{"formula": "hydroxylated hexagonal La2O3(0001), with 10.0 OH per nm²", "case": "N atom (in C6H16HfN2; bonded to 2 C and Hf; one of 2 alike) of the adsorbed product of the step O-H* + O-Hf(NEtMe)3* → (O)2Hf(NEtMe)2* + HNEtMe (earlier: Hf(NEtMe)4 binds at O-H and loses NEtMe as HNEtMe), coverage 0.83 per nm²", "xc": "r2SCAN ΔSCF on r2SCAN+rVV10 geometries", "remark": "not checked against measurements; one of several forms of this termination; the surface is metastable, as it has a lower form; the product may have lower forms; a little less sure, as it converged slowly", "change in N 1s binding energy from its value for N bonded to 2 C and one Hf in tetrakis(ethylmethylamido)hafnium(IV) vapour [eV]": -1.80, "final-state contribution to the N 1s core-level shift relative to N bonded to 2 C and Hf in gas-phase Hf(NEtMe)4 [eV]": -0.60}
{"formula": "SiMe3Cl adsorbed on bare monoclinic WO3(001)", "case": "0.92 intact molecules per nm²", "xc": "HSE06-D3//r2SCAN+rVV10", "remark": "not checked against measurements", "adsorption energy E_ads (negative = exothermic) [eV]": -0.86}
{"formula": "O-terminated TiN(111) with 1 ML O on the sites of the next N layer and H on 1/3 of the O atoms", "case": "reaction O-H* + HfCpCl3 → O-Hf(C5H5)Cl2* + HCl (HfCpCl3 = trichloro(cyclopentadienyl)hafnium), supercell area 0.93 nm², p_gas = 10 Pa", "xc": "transition-state theory on rev-vdW-DF2//r2SCAN+rVV10", "remark": "this method missed its lab check on sticking probabilities; a lower path may exist; other bonds change too", "Arrhenius E_a of the reaction from the adsorbed state at 250 °C [eV]": 0.73, "common logarithm of the forward reaction rate coefficient (per second, from the adsorbed state) at 250 °C": 4.8, "log10(k_rev/s⁻¹) at 250 °C": 2.2, "lg of the reactive collision probability at the surface at 250 °C": -6.3}
{"formula": "low-density a-InGaZnO4 model with ρ = 5.53 g·cm⁻³", "case": "Zn atom (bonded to 4 O at 1.92 to 2.03 Å), defect-free quenched configuration #4", "xc": "r2SCAN with semicore states", "remark": "such values missed their lab check; a learned potential made the glass; the sign means little, as η is near 1", "⁶⁷Zn quadrupole coupling constant (C_Q) [MHz]": -13.1}
{"formula": "clean Cu(111) surface", "case": "tricarbonyl(trimethylenemethane)ruthenium adsorbed on a full inhibitor layer of pyridine (bound by pyridine → C5H4N* + ½ H2; 4.7 per nm²), less one molecule per cell,, supercell area 1.48 nm², p_gas = 10 Pa", "xc": "transition-state theory on optB88-vdW//r2SCAN+rVV10", "remark": "not checked against measurements; with estimated vibrations", "log10 of the equilibrium site occupancy (fraction of sites) by the intact molecule at 250 °C, neglecting reactions": -7.3}
{"formula": "P42/nmc HfO2 containing 12.5 cation% Al, 6.25 cation% Ce and compensating vacancies on 3.12% of O sites", "case": "fully relaxed Hf26Al4Ce2O62 supercell, one special quasi-random structure", "xc": "LDA", "remark": "the same calculation in r2SCAN+rVV10 missed its lab check; the tetragonal cell is distorted, and is tetragonal only on average", "mean static dielectric constant at fixed strain": 25.5, "lowest principal clamped static permittivity ε^S": 20.2, "intermediate principal static dielectric constant at constant strain": 26.4, "highest principal static k value at fixed strain": 29.8}
{"formula": "amorphous TiO2 surface with an OH density of 4.1 nm⁻²", "case": "reaction [C2H5O]* + Ru(tmm)(CO)3 → [C2H5O]Ru(tmm)(CO)2* + CO (Ru(tmm)(CO)3 = tricarbonyl(trimethylenemethane)ruthenium) at a full inhibitor layer of ethanol (bound by EtOH + OH* → C2H5O* + H2O; 4.1 per nm²), less one molecule per cell,, surface cell area 1.46 nm²", "xc": "ωB97M-V//r2SCAN+rVV10", "remark": "not checked against measurements; an unconfirmed saddle; one patch of a glass that a learned potential made", "transition-state energy referenced to the reactants at infinite separation [eV]": 0.90, "activation barrier from the adsorbed state [eV]": 1.61}
{"formula": "bare (0001) surface of α-Al2O3", "case": "C atom (bonded to 3 H and S) of intact adsorbed MeSH, at a coverage of 0.73/nm²", "xc": "r2SCAN on r2SCAN+rVV10 geometries", "atoms-in-molecules (AIM) charge on C in the ground state [e]": -0.15, "net Bader charge of the core-ionized carbon atom, core-hole charge included [e]": -1.12, "Bader electron gain ΔN of the adsorbate in response to core ionization (overestimates the transferred charge)": 0.13}
{"formula": "bare monoclinic HfO2(-111)", "case": "O atom (in OH; bonded to H, and to Hf of the surface; accepting an H bond from O) of reacted H2O (split into OH (on Hf) and H (on O)), coverage 0.76 per nm²", "xc": "PBEsol ΔSCF on r2SCAN+rVV10 geometries", "remark": "its lab check passed, but had no case like this; other products may be lower", "O 1s core-level binding energy (CLBE, from the surface's pre-adsorption vacuum level, aligned to one measured peak) [eV]": 536.19, "O 1s relative binding energy (substrate line set to zero) [eV]": 0.54}
{"formula": "hexagonal gallium mononitride", "case": "As_N–H_i pair, M_tot = 1 μ_B at q = 0, M_tot = 0 μ_B at q = -1, metastable state at q = 0", "xc": "DD-r2SCAN", "remark": "one charge is never the lowest (negative U); such values missed their lab check", "E_em^vert (e⁻ capture, initial q = 0) [eV]": 0.84, "E_opt (vertical), electron photoionization to the conduction band from charge -1 [eV]": 2.33, "vertical luminescence energy for valence-band hole capture, initial defect charge -1 [eV]": 1.36, "Franck-Condon photoionization energy for hole release from charge 0 [eV]": 2.85}
{"formula": "hydroxylated monoclinic ZrO2(-111), with 4.5 bridging OH per nm²", "case": "reaction O-H* + MoO2Cl2 → O-MoO2Cl* + HCl at a full inhibitor layer of trimethoxy(propyl)silane (bound by Si(nPr)(OMe)3 + H* → SiC5H13O2* + CH4O; 2.3 per nm²), 1.33 nm² cell, gas at 10 Pa", "xc": "transition-state theory on HSE06-D3(BJ)//r2SCAN+rVV10", "remark": "not checked against measurements; no saddle was found; the products lie above the transition state; with estimated vibrations", "lg of the reactive collision probability at the surface at 400 °C": -8.0}
{"formula": "C", "sg": "Fd-3m", "case": "interstitial Fe, charge -1, 1 unpaired electron", "xc": "r2SCAN + T-matrix", "remark": "not checked against measurements; leaves out scattering by the defect's spin or reorientation; rough, as its spin state depends on the k-points", "frequency of resonant phonon scattering [THz]": 4.1}
{"formula": "hafnium zirconate (HfZrO4)", "sg": "Cmmm", "case": "W_Zr center", "xc": "DD-RSH-CAM", "luminescence band width at 300 K for capture of a hole by the defect with charge +1 [eV]": 0.79}
{"formula": "methylated amorphous SiO2 model of SiOCH (2.8 × 10¹⁴ Si-CH3/cm², 1.4 × 10¹⁴ OH/cm²) following chemisorption by O-H* + MoO2Br2 → O-MoO2Br* + HBr", "case": "reaction MoO2Br* + H2 → MoHOBr(OH)*, surface cell area 1.45 nm²", "xc": "rev-vdW-DF2//r2SCAN+rVV10", "remark": "not checked against measurements; one patch of a glass that a learned potential made; the slab may have a lower form", "activation barrier from the adsorbed state [eV]": 1.63, "transition-state energy referenced to the reactants at infinite separation [eV]": 1.57, "energy of the adsorbed products relative to the separated reactants [eV]": 0.61}
{"formula": "Si30C10O55H30 supercell representing OSG (SiCOH) with 1 terminal methyl per 3 Si", "case": "reaction Si-CH3 + H2 → Si-H + CH4 of one molecule with one Si-CH3 bond, at one 1.83 Å Si–C linkage selected for a low-energy final state, target Si bonded to 3 O and 1 C, leaving C to 3 H and 1 Si, with Si–C–X angles of 110°, 111° and 112°", "xc": "rev-vdW-DF2 on r2SCAN+rVV10 geometries", "remark": "not checked against measurements; the glass is a bond-switching model", "pre-reaction complex (PRC) formation energy from the free gas molecule and the empty glass host [eV]": 0.25}
{"formula": "amorphous multicomponent oxide with In, Ga and Zn cations in a mole ratio of 1:1:4", "case": "O atom (bonded to 1 In and 3 Zn at 1.85 to 2.20 Å), defect-free quenched configuration #2", "xc": "LAK on r2SCAN geometries", "remark": "such values missed their lab check; a learned potential made the glass", "¹⁷O C_Q [MHz]": 1.79}
{"formula": "clean Ru(0001) surface", "case": "inhibitor layer of p-toluidine (bound by toluidine → C7H8N* + ½ H2), surface cell area 1.57 nm²", "xc": "RPBE//r2SCAN+rVV10", "remark": "r2SCAN+rVV10 missed its lab check on layers' densities and losses", "saturation coverage θ_sat (filled until no sites remain or further molecules gain over 2.0 eV less than the first) [molecules per nm²]": 2.5}
{"formula": "titanium (Ti)", "sg": "P63/mmc", "case": "vacancy-mediated copper diffusion, substitutional on the Ti site, paired with V_Ti", "xc": "optB86b-vdW on r2SCAN geometries", "remark": "not checked against measurements", "migration barrier within the (001) plane [eV]": 0.81, "upper bound on the migration barrier for three-dimensional diffusion [eV]": 0.98, "peak energy of the highest impurity–vacancy exchange step, measured from the most strongly bound impurity–vacancy pair [eV]": 0.81, "vacancy–solute binding energy, positive for attraction [eV]": 0.07}
{"formula": "chlorine–gold neutral-atom pair in isolation", "case": "lowest electronic state found, relative to the separated-atom limit", "xc": "scalar-relativistic ωB97M-V", "remark": "not checked against measurements", "interaction energy at a separation of 0.3 Å [eV]": 7823.0, "interaction energy at a separation of 0.35 Å [eV]": 5262.3, "interaction energy at a separation of 0.4 Å [eV]": 3650.8, "interaction energy at a separation of 0.45 Å [eV]": 2585.1, "interaction energy at a separation of 0.5 Å [eV]": 1872.6, "interaction energy at a separation of 0.6 Å [eV]": 1050.2}
{"formula": "Fe(CO)4⁻ formation by electron attachment to gas-phase FeCl(CO)4 with loss of a neutral chlorine atom", "xc": "B2GP-PLYP-D3(BJ)//ωB97X-D3(BJ)", "remark": "not checked against measurements; spin-contaminated", "thermochemical threshold E_th(0 K) [eV]": 1.07}
{"formula": "S solute atom at the [1-10]-axis Σ11 symmetric tilt CSL boundary on the (113) plane of fcc Ir", "case": "area per solute atom of 0.86 nm²", "xc": "r2SCAN", "remark": "not checked against measurements", "surface segregation energy from a substitutional site in bulk Ir, solute left at its as-cleaved site (negative if bound) [eV]": -4.97}
{"formula": "Ge(100)-(2×1):Cl with one Cl on each dimer atom", "case": "etch step H(g) → H (on its neighbour Ge), with the surface's Ge-Ge parted (the first reaction of H• near the Ge-Ge back bond of (*Ge)2(*GeCl)GeCl), 1.28 nm² supercell", "xc": "HSE06-D3(BJ)//r2SCAN+rVV10", "remark": "this method missed its lab check on barriers; a lower path may exist; another bond may react more easily; semilocal DFT tends to lower or remove radicals' barriers; the saddle may be that of another motion", "activation energy from the adsorbed state [eV]": 0.02, "energy of the TS referenced to the separated reactants [eV]": 0.00, "reverse activation energy [eV]": 0.98, "overall energy barrier (largest energy rise from any state to any later state) [eV]": 0.02}
{"formula": "polar orthorhombic (Pca21) Hf0.5Zr0.5O2 with Gd on 12.5% of the cation sites and Ta on 12.5% of the cation sites", "case": "zero stress, single Hf12Zr12Gd4Ta4O64 SQS cell, homogeneous polarization switching with polar and spacer layers interchanged", "xc": "PBEsol", "remark": "not checked against measurements", "E_reversed − E_initial (dopants fixed in place) [meV per formula unit]": -9.8, "switched charge density along c divided by two (P_s) [μC cm⁻²]": 52.9}
{"formula": "Pt5HgP", "sg": "P4/mmm", "case": "relaxed using the r2SCAN functional", "xc": "PBEsol", "specific Sharvin conductance, (001) plane [×10¹⁵ S/m²]": 0.462, "specific Sharvin conductance, (100) plane [×10¹⁵ S/m²]": 0.490, "specific Sharvin conductance, (110) plane [×10¹⁵ S/m²]": 0.487, "specific Sharvin conductance, (101) plane [×10¹⁵ S/m²]": 0.498, "specific Sharvin conductance, (111) plane [×10¹⁵ S/m²]": 0.498}
{"formula": "O at an interstitial site in amorphous In-Ga-Zn oxide (In:Ga:Zn = 5:1:6 at. ratio)", "case": "at a site where it rests at charge 0 as a peroxide ion, with O bonded to Zn at 2.05 Å, Zn at 2.16 Å, In at 2.22 Å, and O bonded to Zn at 1.94 Å, Zn at 2.24 Å, In at 2.32 Å, Zn at 2.46 Å, Fermi level at the conduction band minimum, against ½O2", "xc": "r2SCAN", "remark": "a learned potential made the glass; not checked against measurements, and a related check on crystals missed; one site in one model", "formation energy at charge 0 [eV]": 0.82, "formation energy at charge -2 [eV]": -0.25}
{"formula": "an extra Ge atom in amorphous Si3N4", "case": "charge 0, mean over cells' lowest sites", "xc": "HSE06 on r2SCAN geometries", "remark": "not checked against measurements; a learned potential made the glass; the guest binds to a flaw of the glass in some cells", "solution energy relative to a free Ge atom [eV]": -1.75}
{"formula": "platinum (Pt)", "sg": "Fm-3m", "case": "Te replacing Pt at the peak of the γ-surface path for a 1/6[11-2] displacement on (111)", "xc": "r2SCAN", "Q_Bader(Te), site nearest the fault plane [e]": 0.82, "nearest-neighbour distance of Te at the site closest to the fault plane [Å]": 2.795, "QTAIM charge of Te at a site remote from the fault [e]": 0.84, "nearest-neighbor distance of Te far from the fault [Å]": 2.81, "defect relaxation volume away from the fault, in the bulk-like region [Å^3]": 6.0}
{"formula": "Mn at the Ru/TiN coincidence phase boundary, (0001) plane of Ru against the N-terminated (111) plane of TiN", "case": "A = 1.01 nm² per solute, coincidence lattice of 16:13 surface meshes, azimuthal rotation 13.9°, TiN strained by 0.3% and 0.3%", "xc": "PBEsol", "remark": "not checked against measurements; an idealized interface, with no sites tried inside the TiN", "ΔE_seg for the most stable segregation site, bulk Ru substitutional reference (negative = attractive) [eV]": -0.67}
{"formula": "SrTiO3 (perovskite, 8 f.u. cell, 4 Ca in place of Sr)", "case": "one quasi-random cell, (110) film clamped to the lattice of SrRuO3, space group Pm, pseudocubic axes a ≤ b, single domain at 0 K and fixed strain", "xc": "LDA", "remark": "the same calculation in r2SCAN+rVV10 missed its lab check; the perovskite cell's tilts and polarity may come from its cation order; functionals give different space groups; for one orientation of the dopants; seems to include a switch that may be irreversible; the cell is polar, so this may be a frozen ferroelectric's response; omits the quantum motion that keeps real SrTiO3 non-polar", "out-of-plane ε_r between E = −1 and +1 MV/cm": 136, "change in out-of-plane polarization from 0 to 1 MV/cm, for the stiffer sign of the field [μC cm⁻²]": 8.93, "stored energy density at an out-of-plane field of 1 MV/cm in the stiffer direction [J/cm³]": 4.16}
{"formula": "the 180° domain wall on (11-20) in wurtzite SiC", "case": "the armchair inversion boundary, at +4% biaxial strain across the polar axis", "xc": "r2SCAN+rVV10", "remark": "this method missed its lab check", "wall-normal expansion [pm]": 4}
{"formula": "gas-phase electron-impact dissociative ionization e + NbO(OH) → Nb(OH)⁺ + O + 2e", "xc": "ωB97M-V//ωB97X-D3(BJ)", "remark": "not checked against measurements", "thermochemical threshold E_th(0 K) [eV]": 13.85}
{"formula": "h-boron nitride", "case": "V_N center, at the measured lattice, charge 0, spin 1/2, about Cs symmetry, nucleus: N with 3 B at 1.44 to 1.48 Å, 2.81 Å from the atom with the most spin, mean of 2 alike", "xc": "PBEsol on HSE06 geometries", "¹⁴N isotropic hyperfine coupling constant [MHz]": -2.04, "b(¹⁴N) in A∥ = a + 2b [MHz]": 0.30, "¹⁴N nuclear quadrupole coupling constant [MHz]": 0.74, "net spin within the atom's Voronoi cell [electrons]": 0.006}